First-principles data

CuSc7Zr8N16 (space group No. 164)
functional: r2SCAN, for its lowest face
surface energy: 1.42 J/m²
work function: 4.52 eV

Zr3Ti3Pd16Al7 (space group No. 123)
functional: r2SCAN
bulk modulus: 165 GPa

Na7GdBe8GaO4(AsO4)7 (space group C2)
functional: HSE06
calculated band gap: 5.2 eV

ordered Ge0.25Si0.75 (space group No. 166)
functional: r2SCAN+rVV10
density: 3.16 g/cm³
energy above competing phases: 6 meV/atom
cohesive energy: 4.63 eV/atom